Computed values

When Ca and Hf co-doped wurtzite AlN (8.33% and 8.33% of cation sites, respectively) ((0001) film at +2% biaxial strain, one quasi-random Al40Ca4Hf4N48 cell) is calculated with r2SCAN+rVV10, the effective coordination number of aluminum is 3.9, the mean bond distance of Al to its bonded neighbours is 1.917 Å, the effective coordination number of calcium is 4.1, the mean bond distance of Ca to its bonded neighbours is 2.275 Å, the effective coordination number of hafnium is 4.1 and the mean bond distance of Hf to its bonded neighbours is 2.068 Å. We ran HSE06 on H interstitial in low-density amorphous InGaZnO4 (5.53 g/cm³) (168-atom sample no. 8) (remark: a learned potential made the glass; the activation energy is too high, to judge by measurements) and found that its activation energy for long-range migration out of the deepest trap site, charge +1 is 1.57 eV. When an isolated pair of neutral Ti and La atoms (lowest electronic state found, spin-unrestricted) is calculated with scalar-relativistic r2SCAN, the ⟨S²⟩ value at R = 0.7 Å is 0.75, the ⟨S²⟩ value at R = 0.8 Å is 0.75, the ⟨S²⟩ value at R = 0.9 Å is 0.75, the ⟨S²⟩ value at R = 1 Å is 0.76, the ⟨S²⟩ value at R = 1.1 Å is 0.75 and the ⟨S²⟩ value at R = 1.2 Å is 3.76. When In-doped wurtzite GaN with In on 33.3% of cation sites ((0001) film at -2% biaxial strain, one quasi-random Ga32In16N48 cell) is calculated with PBEsol (remark: not checked against measurements), the kt² is 1.2 %. When the reaction HfCl4 → HfCl3* + Cl* at a full inhibitor layer of hexanethiol (bound by HexSH → C6H13S* + ½ H2; 6.1 per nm²) on bare (111) face of copper (1.48 nm² cell, gas at 10 Pa) is calculated with transition-state theory on r2SCAN+rVV10 (remark: not checked against measurements; a product has no bond to the surface, and might desorb; an inhibitor lifts off the surface, over an unknown barrier; from a constrained structure, not a true saddle; includes a rearrangement of the surface; the inhibitors move aside, over an unknown barrier; the product can fall back, so it assumes a further step that takes 1 s; the top may be a constrained point on the way into the layer; with estimated vibrations), the log10 of the net rate per site in s⁻¹ at 150 °C, ignoring competing reactions is -21.2, the log10 of the net rate per site in s⁻¹ at 250 °C, ignoring competing reactions is -19.5 and the log10 of the net rate per site in s⁻¹ at 350 °C, ignoring competing reactions is -18.3. We ran LC-ωPBE-D3(BJ)/SMD//B3LYP-D4 on Si–H bond cleavage in Si(OH)F2-H by F⁻ in aqueous solution (3 further explicit waters, etchant at 1 mol/L, an alternative to the lowest path found, associative path) (remark: this method missed its lab check) and found that its largest free energy barrier at 25 °C measured from the reactants or any preceding minimum is 95.6 kJ/mol. When the Co_{i} defect in α-alumina (space group R-3c, No. 167) (net spin 3 μB at charge +2 and 2 μB at charge +1) is calculated with HISS (remark: such values missed their lab check), the relaxation energy in charge state +2, from the equilibrium geometry of charge state +1 is 1.33 eV, the Huang–Rhys factor in charge state +2, starting from the geometry of charge state +1 is 15, the effective mode energy in charge state +2, one-dimensional +2/+1 configuration coordinate is 79 meV, the relaxation energy in charge state +1, from the equilibrium geometry of charge state +2 is 1.32 eV, the Huang–Rhys factor in charge state +1, starting from the geometry of charge state +2 is 15 and the effective mode energy in charge state +1, one-dimensional +2/+1 configuration coordinate is 79 meV. We ran HSE06 on r2SCAN geometries on a Ga atom (bonded to 4 O at 1.85 to 1.91 Å) in glassy Ga2O3 (defect-free, quenched sample 4) (remark: such values missed their lab check; a learned potential made the glass) and found that its ⁷¹Ga quadrupole coupling constant (C_Q) is -9.7 MHz. We ran transition-state theory on rev-vdW-DF2//r2SCAN+rVV10 on the reaction Si-H* + PH2(tBu) → Si-PH2* + isobutane (PH2(tBu) = (tert-butyl)phosphine) on H-terminated Si(110) (one H per top-layer Si atom) (1.25 nm² cell, gas at 10 Pa) (remark: this method missed its lab check on sticking probabilities; from a constrained structure, not a true saddle; with estimated vibrations) and found that its log10 of the net rate per site in s⁻¹ at 150 °C, ignoring competing reactions is -36.2, its log10 of the net rate per site in s⁻¹ at 250 °C, ignoring competing reactions is -29.3, its log10 of the net rate per site in s⁻¹ at 350 °C, ignoring competing reactions is -24.6 and its log10 of the net rate per site in s⁻¹ at 450 °C, ignoring competing reactions is -21.2. When a free-standing (001) film of 3 cation layers cut from monoclinic (P21/c) Hf0.5Zr0.5O2 (Hf and Zr in alternate planes, bare) is calculated with HSE06 on r2SCAN+rVV10 geometries (remark: not checked against measurements; it may have no barrier to the lower form; only metastable; the k-mesh can miss a band edge), the χ (from bulk CBM, face with higher E_vac) is 3.06 eV and the χ (bulk CBM, lower-E_vac side) is 2.77 eV. When the gas-phase reaction LuI3 → LuI2 + I is calculated with a collision-limit estimate on ωB97M(2)//PBE0-D3(BJ) (remark: not checked against measurements), the log10 of the upper limit to the high-pressure-limit rate constant (s⁻¹) at 200 °C is -22.7, the log10 of the upper limit to the high-pressure-limit rate constant (s⁻¹) at 300 °C is -15.7 and the log10 of the upper limit to the high-pressure-limit rate constant (s⁻¹) at 400 °C is -10.8. When the band of the Si-O stretch of OH bonded to Si (mixed with the bend of OH bonded to Si; motion of the slab's own bonds; 3 modes per cell) at the reacting site before the step O-H* + SiPh(OMe)3 → O-SiPh(OMe)2* + MeOH on α-cristobalite SiO2(101) with 4.9 single silanols per nm² (1.6 nm² cell) is calculated with rev-vdW-DF2 (remark: not checked against measurements), the infrared intensity I⊥ (per cell, field perpendicular to the surface plane) is 230 km/mol.